compound	symmetry	system	theory	remark	spin-up minus spin-down electron count in the atom's Voronoi cell [electrons]
HfO2	Pca21	W on Hf's site, charge -1, spin 3/2, about C1 symmetry, nucleus: Hf with 7 O at 2.05 to 2.27 Å, 3.4 Å from the atom with the most spin	r2SCAN on HSE06 geometries	the electron may be partly the host's own	0.013